Computed values

| crystal | space group | case | functional | remark | electron affinity [eV] |
|---|---|---|---|---|---|
| AlBN2(11-20) | R3m, no. 160 | d_slab = 8.5 Å | SCAN+rVV10 | - | 2.3 |
| lanthanum orthotantalate (LaTaO4) | I41/a, no. 88 | (001)-oriented surface, d_slab = 8.6 Å | r2SCAN | - | 2.3 |
| BaAgVTe3 | P21/m | (001) surface, 9.5 Å film | HISS | doubtful | 4.4 |
| Cs2HOCl | - | (010) film, thickness ≈ 9 Å, indices referred to the ordered cell, Tl substituted for the outermost Cs | LDA | - | 1.4 |